In2S3Sb2Se3 (space group R3m) (in the Bi2Sb2S3Se3 lattice) was studied in HSE06+D3(BJ) (remark: without LO-TO splitting), where its highest optical phonon frequency at Γ equals 275 cm⁻¹. CaIr2La (space group Fm-3m) was studied in hybrid DFT (HSE06), where its lowest optical-branch frequency at the BZ center (negative for an imaginary mode) equals 84.46 cm⁻¹. Within DFT-PBEsol, Co4FeMn3 (space group Im-3m) is found to have a magnetization M of 2.10 μB per atom. Within WC, zinc-blende GeSn (P = 1.5 GPa) is found to have a density of states within about 0.2 eV of the Fermi energy of 0.037 states/eV per atom. Ir2NiPt2 (space group R-3m) was studied in DFT-PBEsol (remark: without LO-TO splitting), where its highest optical phonon frequency at Γ equals 257 cm⁻¹. Cu2Sc3Zr (space group P4/mmm) (under biaxial strain of +1.2% in the (001) plane) was studied in DFT (r2SCAN), where its calculated band gap equals 0.00 eV. Within BEEF-vdW, AuLaMgPt (space group R3m) is found to have a density of states within about 0.2 eV of the Fermi energy of 0.493 states/eV per atom and a mean carrier speed at the Fermi energy of 5.662 10⁵ m/s. La2PtNiB2N2 (space group P-4m2) was studied in SevenNet-0 (machine-learned potential), where its lowest optical-branch frequency at the BZ center (negative for an imaginary mode) equals 76.82 cm⁻¹. HfScZn2 (space group Fm-3m) (in the HfTiZn2 lattice) was studied in hybrid DFT (HSE06), where its calculated band gap equals 0.00 eV. CuFe2Pd4Pt (space group Cmmm) was studied in v2-sregTM, where its magnetization M equals 0.97 μB per atom. Within hybrid DFT (HSE06), Au (space group Fm-3m) (+1.5% uniaxial strain along [111]) (remark: doubtful) is found to have a total energy per atom referenced to zero strain of 1.855 meV/atom. anti-CdI2-type Ti2O (space group P-3m1) was studied in PET-OMat-S (machine-learned potential), where its volume equals 12.3 Å3/atom. Within DFT (r2SCAN), FeHf2Mn3 (space group R-3m) (-1% uniaxial strain parallel to [0001]) (remark: doubtful) is found to have a lowest optical-branch frequency at the BZ center (negative for an imaginary mode) of 149.8 cm⁻¹. CdCu2O4Si (space group C2/m) was studied in PBE0 (remark: without LO-TO splitting), where its highest optical phonon frequency at Γ equals 782 cm⁻¹. Co3NiRh2Ti2 (space group Fmmm) (-1.2% uniaxial strain parallel to [001]) was studied in PET-MAD-S 1.6 (machine-learned potential), where its volume equals 12.1 Å3/atom. Na4Be4As3P (space group I4mm) was studied in DFT-PBEsol, where its polycrystalline longitudinal elastic wave velocity vl equals 5.405 km/s, its shear sound speed (polycrystalline) equals 3.250 km/s and its Debye temperature from elastic constants equals 418.8 K. Au2CdCe (space group Fm-3m) was studied in WC, where its magnetization M equals 0.14 μB per atom. AgCaH6Rh (space group F-43m) (+1.5% uniaxial strain parallel to [001]) was studied in vdW-DF2, where its volume equals 10.6 Å3/atom. Within DFT-PBEsol, LiPbRhTi (space group F-43m) (in the LiZrRhPb lattice) (remark: doubtful) is found to have a total (electronic + ionic) dielectric constant of 43.3. Within MACE-MPA-0+D3(BJ) (machine-learned potential), RbNa2SbO4 (space group I-42m) (+3% biaxial strain in the (001) plane) is found to have a total energy per atom referenced to zero strain of 7.838 meV/atom and a half-trace of the in-plane stress tensor (compression negative) of 2.436 GPa. Zr2SSeTe2 (space group P3m1) (on the lattice of Mo2SSeTe2) was studied in rVV10, where its calculated band gap equals 0.00 eV. CaN2Ti (space group Pmmn) was studied in DD-RSH-CAM, where its calculated lowest direct band-gap energy E_dir equals 2.026 eV. Within hybrid DFT (HSE06), BaO3Sb (space group R-3) (under biaxial strain of -2.25% in the (11-20) plane) is found to have a lowest optical-branch frequency at the BZ center (negative for an imaginary mode) of 54.91 cm⁻¹. N5RuTa2V2 (space group P3m1) was studied in hybrid DFT (HSE06), where its density of states within about 0.2 eV of the Fermi energy equals 0.194 states/eV per atom.